Calculated properties

crystal	system	functional	remark	stretched Ru-C bond length in the TS geometry (bond breaking) [Å]	transition-state imaginary-mode wavenumber with immobile slab atoms, sign dropped [cm⁻¹]	Bader charge on the adsorbate in the transition state (net) [e]	ZPVE correction to the forward barrier height [eV]
reaction Ru(C2H5)Cp(CO)2* → RuCp(CO)2* + C2H5* on Ru(0001) precovered with 5.0 C2H5 per nm²	cell cross-section 1.59 nm^2	rev-vdW-DF2	the layer rearranges into a higher form than its reference, and a lower one may exist; the search may have missed a lower arrangement of the layer	3.13	189	-1.07	-0.11